Computed values

- RaCaGe in P4/nmm, No. 129: r²SCAN heat of formation -0.6 eV atom⁻¹
- C₇H₆N₄S₃ in P2₁, No. 4: r²SCAN+rVV10 mean C Bader volume 8.5 Å^3, mean H Bader volume 6.6 Å^3, mean N Bader volume 13.7 Å^3, mean S Bader volume 23.3 Å^3
- KAuI2 in R-3m: r²SCAN+rVV10 heat of formation -0.7 eV atom⁻¹
- C₆H₅Cl₂NaO₄S in P2₁/c, No. 14: r²SCAN + SOC r2SCAN band gap with spin-orbit coupling 4.00 eV
- C₁₁H₁₃N₅O₆ in P1̄, No. 2: r²SCAN+rVV10 electron density-of-states effective mass 4.3 m0, Nc at 300 K 2.2e+20 cm⁻³, energy distance from the lowest conduction band to the next 0.15 eV, density of states effective mass of holes 14 m0, effective valence band density of states (300 K) 1.3e+21 cm⁻³, energy separation between the two highest valence bands 0.14 eV
- CdAlSbTe in R3m, No. 160: r²SCAN+rVV10 shifted to the HSE06 gap calculated E_onset − Eg 0.09 eV, threshold energy for direct absorption of 10 per micrometer 2.74 eV, absorption coefficient at 589 nm from direct transitions 2.9 per μm, ideal solar cell efficiency for a 0.5 μm thick absorber with direct absorption only 24.2 %
- RbKPbO3 in C2/c: r²SCAN elastic stiffness constant C46 -9.9 GPa
- NbBe₃ in R3̄m, No. 166: r²SCAN heat of formation -0.3 eV atom⁻¹
- Ti₄C₂AsSe in P6̄m2, No. 187: r²SCAN optical absorption per unit volume of a small spherical particle in water between 400 and 700 nm 15 μm²/μm³, optical absorption per unit volume of a small spherical particle in water between 700 and 1350 nm 5.6 μm²/μm³
- Ti₄NbBi₄ in I4/m, No. 87: r²SCAN magnitude of the Ti spin magnetic moment with spin-orbit coupling 0.45 μB, magnitude of the Nb spin magnetic moment with spin-orbit coupling 0.21 μB, net spin moment with SOC 1.89 μB per formula unit
- CsYBeSe₃ in Cmcm, No. 63: r²SCAN+rVV10 heat of formation -1.7 eV atom⁻¹
- Ac3TaO7 in Cmcm: r²SCAN shifted to the HSE06 gap threshold energy for direct absorption of 1 per micrometer 5.31 eV, calculated E_onset − Eg 0.27 eV, threshold energy for direct absorption of 10 per micrometer 5.53 eV, absorption coefficient at 589 nm from direct transitions 0.00 per μm, ideal solar cell efficiency for a 0.5 μm thick absorber with direct absorption only 0.0 %